First-principles data

NaLi₃O₂ (space group P4/nmm)
functional: evGW0
computed VBM–CBM gap: 7.79 eV

Nb₄MnAlSi₂ (space group I4/mcm)
functional: DFT-r2SCAN
mean formation energy of a set of vacancies: 2.54 eV